monoclinic Al2Ga2Ca2Se7S (#6) was studied in HSE06, where its computed band gap equals 1.95 eV.
Within HSE06, TaNbSiGe (Pmm2) is found to have a computed band gap of 0.00 eV.
tetragonal GaZr2Sb3 (#115) (+1.2% shear strain between [100] and [001]) was studied in rVV10, where its computed band gap equals 0.00 eV.
Within HSE06, trigonal Ga2Pt2CaSr (#164) (on the lattice of SrYPt2Ga2) is found to have a computed band gap of 0.00 eV.
monoclinic Cd2KCsSPo2 (#8) (+3.6% biaxial strain in the (001) plane, other dimensions held) was studied in HSE06, where its computed band gap equals 1.59 eV.
Within PBEsol, LaAl3 (Pmmn) is found to have a computed band gap of 0.00 eV.
Within HSE06, tetragonal AlAgSiS4 (#82) is found to have a computed band gap of 4.03 eV.
orthorhombic VNbO5 (#31) was studied in HSE06, where its computed band gap equals 3.26 eV.
Within HSE06, D022 MoNi3 (I4/mmm) is found to have a computed band gap of 0.00 eV.
Ba3MoO6 (C2/m) (-1% biaxial strain in the (010) plane) was studied in PBE0+SOC, where its computed band gap equals 4.08 eV.
cubic ZrScSi4 (#216) was studied in HSE06, where its computed band gap equals 0.00 eV.
tetragonal CuMgCa (#107) was studied in HSE12s, where its computed band gap equals 0.00 eV.